Q: What does r2SCAN give for La3CoGa3Ge2 in P-62m?
A: The electrons per atom (filled shells, La 5d) is 2.2, the band centre from the Fermi level (filled shells, La 5d) is -2.40 eV, the electrons per atom (filled shells, La 4f) is 0.2, the band centre from the Fermi level (filled shells, La 4f) is -1.57 eV, the electrons per atom (filled shells, Co 3d) is 7.8 and the band centre from the Fermi level (filled shells, Co 3d) is -1.54 eV.

Q: What does r2SCAN give for AgGa2 in P4/mmm?
A: The volume is 18 Å³ per atom.

Task: estimate the r2SCAN+rVV10 result for K2PbZn2S4 in C2/m.
Answer: band centre from the valence band top (filled shells, Zn 3d) -6.96 eV, electrons per atom (filled shells, S 3p) 5.1 and band centre from the valence band top (filled shells, S 3p) -2.58 eV

Task: estimate the r2SCAN result for EuAgIn in Imm2.
Answer: nearest neighbours (Ag–In) 2.83 Å, nearest neighbours (Eu–Ag) 3.31 Å and nearest neighbours (Eu–In) 3.36 Å

Q: What does r2SCAN give for the 193Ir Mössbauer parameters of BaIr3Sn2 in P6/mmm?
A: The isomer shift against Ir metal (Ir) is -0.91 mm/s.

Q: What does r2SCAN give for GaAl14Si in Amm2?
A: The shear modulus is 31.1 GPa, the Young's modulus is 83.6 GPa, the Poisson ratio is 0.34, the density is 3.11 g/cm³, the hydrostatic bulk modulus is 89.0 GPa and the universal anisotropy index is 0.17.

Task: estimate the r2SCAN result for Zr3TiCo3 in C2/m.
Answer: mean Bader basin volume (Zr) 15.3 Å³, mean Bader basin volume (Ti) 11.2 Å³ and mean Bader basin volume (Co) 19.3 Å³

Task: estimate the r2SCAN result for Pt3Bi2 in Ibam.
Answer: resistivity times mean free path along worst axis 30.3 ×10⁻¹⁶ Ω m²